With r²SCAN, we obtain for Sc2N (111) (Fd-3m) a specific surface energy of 1.8 J/m².

With r²SCAN, we obtain for PbLa3O6 (21-34) (R-3) a specific surface energy of 0.9 J/m².

Calculations on ordered ZnSnAs0.5P1.5 (001) (C2) with r²SCAN yield a specific surface energy of 0.8 J/m².

Calculations on the (100) surface of K2MoF5 (C2/c) with r2SCAN+U yield a specific surface energy of 0.3 J/m².

With r2SCAN+U, we obtain for the (100) surface of CeNiTeO6 (P42nm) a specific surface energy of 1.0 J/m².

With r²SCAN, we obtain for iridium trioxide (21-31) (R-3c) a specific surface energy of 0.9 J/m².

Calculations on terbium monobromide (0001) (R-3m) with r2SCAN+D4 yield a specific surface energy of 0.1 J/m².

Calculations on the (210) surface of HfOS (P213) with r2SCAN+rVV10 yield a specific surface energy of 1.4 J/m².

Calculations on In2BiSb (102) (I-42d) with r2SCAN+rVV10 yield a specific surface energy of 0.5 J/m².

With r2SCAN+rVV10, we obtain for SbS (0001) (P-3m1) a specific surface energy of 0.1 J/m².

With r²SCAN, we obtain for the (310) surface of NbO (Pm-3m) a specific surface energy of 2.0 J/m².

With r²SCAN, we obtain for the (60-1) surface of VO2 (C2) a specific surface energy of 0.9 J/m².

Calculations on LuCu4In (11-22) (P6_3mc) with r²SCAN yield a specific surface energy of 1.5 J/m².

Calculations on Cu2HfGa (11-22) (P6_3/mmc) with r²SCAN yield a specific surface energy of 2.0 J/m².

Calculations on Pb6Te5 (10-1) (C2/m) with r2SCAN+rVV10 yield a specific surface energy of 0.3 J/m².

With r2SCAN+rVV10, we obtain for the (201) surface of Cs4O (I41/amd) a specific surface energy of 0.1 J/m².

With r²SCAN, we obtain for K3AlO3 (110) (C2/m) a specific surface energy of 0.5 J/m².

Calculations on Ba4OF6 (111) (P4_2/nmc) with r²SCAN yield a specific surface energy of 0.5 J/m².

With r2SCAN+rVV10, we obtain for the (10-14) surface of NaBiSe2 (R-3m) a specific surface energy of 0.4 J/m².

Calculations on ThSc2Co9 (02-21) (R-3m) with r²SCAN yield a specific surface energy of 2.0 J/m².

Calculations on TiTa3B4 (110) (Pmm2) with r²SCAN yield a specific surface energy of 3.4 J/m².

With r²SCAN, we obtain for kappa-phase Hf9Mo4Co (10-12) (non-spin-polarized) a specific surface energy of 2.3 J/m².

Calculations on the (001) surface of Mg2Pd2Ga (Immm) with r²SCAN yield a specific surface energy of 0.9 J/m².

With r2SCAN+rVV10, we obtain for BaCu4As2 (10-11) (R-3m) a specific surface energy of 0.9 J/m².

Calculations on CaAg10Al2 (110) (Fmmm) with r²SCAN yield a specific surface energy of 1.0 J/m².

With r²SCAN, we obtain for the (110) surface of Zn3BeSe4 (I-42m) a specific surface energy of 0.5 J/m².

Calculations on the (11-22) surface of Hf5ZnSb3 (P63/mcm) with r²SCAN yield a specific surface energy of 1.4 J/m².

Calculations on Ca2Pd2Bi (331) (Fdd2) with r²SCAN yield a specific surface energy of 0.7 J/m².

With r2SCAN+rVV10, we obtain for Ba7Nb4MoO20 (11-20) (P3m1) a specific surface energy of 1.0 J/m².

Calculations on Ba4In2Te2S5 (201) (P4/mbm) with r2SCAN+rVV10 yield a specific surface energy of 0.7 J/m².

With r2SCAN+rVV10, we obtain for double perovskite Sr2LuBiO6 (10-1) a specific surface energy of 1.4 J/m².

With r²SCAN, we obtain for the (001) surface of Na2ZrTeO6 (P21/c) a specific surface energy of 1.3 J/m².